DFT results

trigonal AuMoN (P3m1) / r2SCAN / formation energy: -0.2 eV per atom